DFT results

Within harmonic transition-state theory on RPBE//rev-vdW-DF2, the reaction AlH(acac)* → Al(acac)* + H* on Cu(111) (acac: acetylacetonate) is found to have a log10 of the forward rate constant in s⁻¹ (200 °C) of 13.0, a log10 of the forward rate constant in s⁻¹ (300 °C) of 13.1, a log10 of the forward rate constant in s⁻¹ (400 °C) of 13.1 and a log10 of the backward rate constant in s⁻¹ (300 °C, per site at unit coverages) of 11.8.